Calculated properties

Compound; Symmetry; System; Functional; Remark; Result
FeCo₂Ni; P3m1; -; DFT-LDA; -; "density of states N(E) averaged over approximately E_F ± 0.4 eV 1.221 states/eV per atom; electron spin polarization in an energy window around E_F -30.69 %; maximum spin magnetic moment on a single atom 2.129 μ_B"
LaY2Fe4Ni5; C2; -; BEEF-vdW; doubtful: the average over energy may be far from the value at the Fermi level itself, and can even change the other way; density of states N(E) averaged over approximately E_F ± 0.4 eV 0.995 states/eV per atom
CeY₂In₃; P4/mmm; -; HSE06 hybrid DFT; -; "density of states N(E) averaged over approximately E_F ± 0.4 eV 0.506 states/eV per atom; electron spin polarization in an energy window around E_F 1.09 %; maximum spin magnetic moment on a single atom 1.276 μ_B"
EuCr₂As₂; Immm; Ni replacing Cr (NiCr), 1/16 substitution; r2SCAN meta-GGA; -; "density of states N(E) averaged over approximately E_F ± 0.4 eV 1.084 states/eV per atom; electron spin polarization in an energy window around E_F -0.41 %; net spin magnetization integrated over the cell 3.194 μ_B; maximum spin magnetic moment on a single atom 6.862 μ_B"
PbTe₃; P4/nmm; Cl replacing Te (ClTe) (next to 6 Te), 1/24 substitution; DFT (PBEsol); -; density of states N(E) averaged over approximately E_F ± 0.4 eV 0.438 states/eV per atom
Ti₂Al₃; P4/m; -; mBEEF; -; density of states N(E) averaged over approximately E_F ± 0.4 eV 0.560 states/eV per atom
SrPt₄ZnSb; P-1; neutral Pt-site vacancy (VPt) (site 2 of 4), 42 atoms per supercell; HISS; -; density of states N(E) averaged over approximately E_F ± 0.4 eV 0.255 states/eV per atom
Hf₄ZrS₉Te; P3m1; -; HSE06+D3(BJ); -; density of states N(E) averaged over approximately E_F ± 0.4 eV 0.159 states/eV per atom
MnP-type NiGe(010) surface; -; 3.4 Å thin film; r2SCAN+rVV10; -; density of states N(E) averaged over approximately E_F ± 0.4 eV 0.683 states/eV per atom
DyFe4Cu3O12; Im-3; neutral Cu vacancy, 40-atom cell; DFT (PBEsol); -; "density of states N(E) averaged over approximately E_F ± 0.4 eV 0.764 states/eV per atom; electron spin polarization in an energy window around E_F -52.46 %; net spin magnetization integrated over the cell 23.52 μ_B; maximum spin magnetic moment on a single atom 4.919 μ_B"
Pd₁₂Zn₃Bi; P4/mmm; neutral Pd-site vacancy (VPd) (site 2 of 5), 32 atoms per supercell; r2SCAN+SOC; -; density of states N(E) averaged over approximately E_F ± 0.4 eV 0.741 states/eV per atom
Chevrel-phase Mo₆AgSe₈; -; neutral Se-site vacancy (VSe) (next to 1 Ag and 3 Mo), 30 atoms per supercell; HSE06 hybrid DFT; -; density of states N(E) averaged over approximately E_F ± 0.4 eV 0.442 states/eV per atom